[DFT-PBEsol] trigonal Pd2PtSe3Te3 (space group P3m1, trigonal), neutral Te-on-Pt antisite (Te_Pt), 36-atom simulation cell: N(E) within ~0.4 eV of EF = 0.418 states/eV per atom
[optB88-vdW] monoclinic Cl2CsFHg (space group P21/m, monoclinic), (010) surface plane, 9.0 Å thick film (remark: doubtful: it includes the strain energy of another functional's geometry): γ_surf = 0.31 J/m2
[MACE-MPA-0 (machine-learned potential)] trigonal HfPd4Se5Te5 (space group P3m1, trigonal), neutral Se vacancy (V_Se) (site 1 of 5), supercell size: 45 atoms, reference: pure elements (remark: doubtful: it includes the strain energy of another functional's geometry): E_form = 0.60 eV
[PBEsol+D3(BJ)] LiBr (space group P42/mnm), S substituting for Br, 1 in 16: calculated width of the largest electronic gap close to EF = 4.042 eV, calculated electronic gap between occupied and empty levels = 0.485 eV; vs lab value: undoped LiBr (NaCl structure, Fm-3m): band gap 7.6 eV
[mBEEF] monoclinic S3Se2TeZn6 (space group Cm, monoclinic), neutral Te self-interstitial (Te_i), supercell size: 36 atoms, reference: pure elements (remark: doubtful: it includes the strain energy of another functional's geometry): E_form = 3.24 eV
[DFT-r2SCAN] monoclinic AsGa4In6P5Sb4 (space group C2, monoclinic) (remark: doubtful: the gap is so narrow that the bands may be inverted): hole effective mass (harmonic mean over directions) = 0.068 m0
[DFT-r2SCAN] rhombohedral Ir3RhCo4 intermetallic (space group R3m, rhombohedral), (11-20) surface plane, 5.3 Å thick film: electron work function = 4.79 eV
[DFT-HSE06] rhombohedral barium hafnium phosphide (BaHfP2) (space group R-3m, rhombohedral): N(E) within ~0.2 eV of EF = 0.084 states/eV per atom
[r²SCANh] tetragonal zircon BiO4V (space group I41/amd, tetragonal), Li substitutional on vanadium (Li_V), site fraction 1/6: calculated width of the largest electronic gap close to EF = 1.889 eV, calculated electronic gap between occupied and empty levels = 1.889 eV
[DFT-HSE06] monoclinic CKN5O2 (space group Cc, monoclinic): lattice parameter along the a axis = 11.57 Å, b = 5.212 Å, c = 8.794 Å, ρ = 1.924 g/cm³, average nearest-neighbor distance = 1.455 Å, β (conventional cell) = 94.75 °
[N12] orthorhombic ordered LaGa0.5Al2.5 (space group Amm2, orthorhombic): calculated energy band gap = 0.00 eV
[DFT-PBEsol] rhombohedral magnesium nickel oxide (MgNi4O8) (space group R-3m, rhombohedral), Cl substitutional on O (Cl_O) (3-fold site), site fraction 1/16 (remark: not the ground state): calculated electronic gap between occupied and empty levels = 0.000 eV